r2SCAN+D3(BJ) run on orthorhombic O3Sn2Zn (space group Pmn21, No. 31), atomically thin sheet, 1L finished: IP = 5.49 eV
vdW-DF2 run on La2ReO5 (space group I4/m), (100) surface, 8.9 Å film finished: IP = 3.04 eV
HSE run on tetragonal AgCdCsTe2 (space group I-4m2, No. 119), (1 0 0) surface plane, film thickness 9.1 Å finished: IP = 4.75 eV
HISS+SOC run on monoclinic As3BiSe6 (space group P21/m, No. 11), (0 1 0) surface plane, film thickness 5.7 Å finished: IP = 5.84 eV
HSE run on CaZnO2 (space group P3121), (10-10) surface, 15.7 Å film finished: IP = 5.53 eV
GGA-PBEsol run on monoclinic Ge2Si3 (space group C2/c, No. 15), (1 1 0) surface plane, H-terminated 9.4 Å slab finished: IP = 4.72 eV
rMS-RPBEl run on Zn5Se2Te3 (space group Imm2), (100) surface, 8.3 Å film finished: IP = 5.35 eV
HISS run on orthorhombic BeHg2Te3 (space group Cmc21, No. 36), (1 0 0) surface plane, film thickness 13.1 Å finished: IP = 5.65 eV
r²SCAN run on monoclinic CuInSe3Sr (space group P21/m, No. 11), (0 1 0) surface plane, film thickness 8.1 Å finished: IP = 5.19 eV
r2SCAN+rVV10 run on tetragonal CrCu2S4 (space group P-42m, No. 111), atomically thin sheet, 1L finished: IP = 5.57 eV
HSEsol run on orthorhombic CrF8Mn2Sr (space group Cmmm, No. 65), (1 0 0) surface plane, film thickness 10.5 Å (remark: not the ground state) finished: IP = 5.08 eV
r²SCAN run on Al3PAs2 (space group Cmc21), (110) surface, 11.9 Å film finished: IP = 5.78 eV